formula & symmetry & method & remark & net magnetization [μB per atom] \\
\hline
FeLi2F4 & I41/amd, tetragonal & r2SCAN+U & the magnetic order is undecided & 0.57 \\
ZrScAsTe3 & Pmmm, orthorhombic & r²SCAN & - & 0.00 \\
Mn3O4F2 & P42/mnm, tetragonal & r2SCAN+U & - & 1.22 \\
FrRbPa2Te6 & Fm-3m & r2SCAN+rVV10 & - & 0.00 \\
GaMnB & Pnma, orthorhombic & r²SCAN & - & 0.00 \\
CrCuF8 & I4/m, tetragonal & r2SCAN+U+rVV10 & the magnetic order is undecided & 0.10 \\
ZrLa2O5 & C2/c, monoclinic & r²SCAN & - & 0.00 \\
Ca2Cu2O5 & Pna21 & r²SCAN & - & 0.00 \\
GaBe5Fe5Si4 & I4, tetragonal & r²SCAN & - & 0.00 \\
RuTiScO6 & P312, trigonal & r2SCAN+U & - & 0.00 \\
MgMnB4 & P6/mmm & r²SCAN & the magnetic order is undecided & 0.00 \\
CrScFeYN4 & C2/m, monoclinic & r²SCAN & - & 0.00 \\
Mn6CN2 & Pnnm, orthorhombic & r2SCAN+rVV10 & - & 0.00 \\
Ca2SrO3 & P-3m1, trigonal & r²SCAN & - & 0.00 \\
Mg5O3 & P-3m1, trigonal & r²SCAN & - & 0.00 \\
Ba2HfNbTe6 & P3 & r²SCAN & - & 0.00 \\
Nb2Sr3As4 & P21/m, monoclinic & r²SCAN & the magnetic order is undecided & 0.04 \\
VThO4 & I41/a, tetragonal & HSE & the magnetic order is undecided & 0.17 \\
Al7C & P2/m & r²SCAN & - & 0.00 \\
BiIn & Pnnm, orthorhombic & r2SCAN+rVV10 & - & 0.00 \\
SnZnCu2O4 & P21, monoclinic & r2SCAN+rVV10 & - & 0.00 \\
VS3 & P21/m & r2SCAN+rVV10 & - & 0.00 \\
Na7AgPd4Te7Se & Cm & r²SCAN & - & 0.00 \\
CaLaNiFeO6 & Pc & r2SCAN+U & - & 0.50 \\